Computed values

According to HSE06, on the structure from r2SCAN, of the electrons alone, at long wavelengths, GaLuO3 [P6_3cm, No. 185] has a HSE06 birefringence of 0.008 and a HSE06 refractive index of 1.930.

At the HSE06, on the structure from r2SCAN, of the electrons alone, at long wavelengths level, Gd3InO6 [R-3, No. 148] shows a HSE06 birefringence of 0.026 and a HSE06 refractive index of 1.938.

At the HSE06, on the structure from r2SCAN+rVV10, of the electrons alone, at long wavelengths level, In2Se5 [C2/m, No. 12] shows a HSE06 birefringence of 1.113 and a HSE06 refractive index of 3.026.

According to HSE06, on the structure from r2SCAN, of the electrons alone, at long wavelengths, Na4WO5 [P-1] has a HSE06 birefringence of 0.080 and a HSE06 refractive index of 1.749.